Sr4HgPb2 (R-3m, no. 166) / PET-MAD-S 1.6 (machine-learned potential) / bulk modulus K: 27 GPa